We ran r2SCAN on Ag5 Hf1 (P4/mmm, no. 123) and found that its volume is 17.9 Å³/atom. When PbCO3 (Pmmn) (at 4 GPa) is calculated with HSE06, the calculated smallest direct gap is 5.335 eV. Measurements on PbCO3 (Pnma) at ambient pressure find a band gap of 4.4 eV. We ran r2SCAN on a nanosheet of Bi1 Ge1 Sc1 Te4 (biaxial in-plane strain ε = +1%) (remark: doubtful) and found that its valence band maximum below the vacuum level is 6.06 eV. We ran LDA on FeMnNi3 (Cmcm) (at 10 GPa) and found that its N(E) within ~0.2 eV of EF is 0.986 states/eV per atom, its spin polarisation of the electronic states near the Fermi level is -43.26 % and its maximum atom-resolved spin moment is 3.187 Bohr magnetons.